Simulation summary

r2SCAN+rVV10 gives the band of the rock of NH2 bonded to Si (one mode per cell) at the reacting site before the step N-MoCl4* + NH3 → N-MoCl3(NH2)* + HCl (earlier: MoCl5 binds at N-H and loses Cl as HCl; one surface proton had also moved) on β-Si3N4(0001) with 6.0 NH2/nm² and 6.0 NH/nm² (slab model with a cell area of 1.5 nm²) (remark: such values missed their lab check in r2SCAN+rVV10) a harmonic freq. (deuterated, H → D) of 735 1/cm.